First-principles data

compound	space group	case	functional	N(E) within ~0.4 eV of EF [states/eV per atom]	spin polarisation near the Fermi level [%]	net spin magnetic moment per cell [μB]	largest single-site spin moment (m_max) [μB]
MnPd2Ga	I4/mmm	neutral Pd vacancy, 32-atom cell	r2SCAN	0.399	-18.27	34.34	4.167